Simulation summary

[vdW-DF-cx] NaBiSe2 in R-3m: heat of formation = -0.8 eV atom⁻¹
[DFT (PBEsol)] Hf1 Se6 Sn2, sheet, in-plane strain: -0.75%, biaxial: avg. NN distance rNN = 2.677 Å, vertical distance between the top and bottom atoms = 3.218 Å, shortest Hf–neighbor distance in the first coordination shell = 2.663 Å, longest Hf–neighbour distance in the first coordination sphere = 2.692 Å
[HSE06 hybrid DFT] As4 Ga3 In3 P2 in Cm: computed minimum direct band gap = 0.784 eV
[DFT (PBE)] Mg1 S2 Sn1 in P4/mmm: theoretical density = 3.948 g cm⁻³, avg. NN distance rNN = 2.791 Å, a-axis length = 3.951 Å, c-axis length = 5.582 Å, S-site bond length averaged over the 6 nearest neighbours = 2.793 Å